Simulation summary

1. Sr2FeTaO6 [P4/mmm], +1.6% uniaxial strain along [100], other dimensions held: r²SCAN magnetic moment 0.47 μB per atom
2. Au2GaGd2Sb [P-6m2, hexagonal]: PBE+U magnetic moment 2.42 μB per atom
3. Se5VW [Pmn21, orthorhombic], at a pressure of 2.5 GPa: HSE06 magnetic moment 0.14 μB per atom
4. cubic F3KMn, in the ferromagnetic phase: r²SCAN magnetic moment 1.00 μB per atom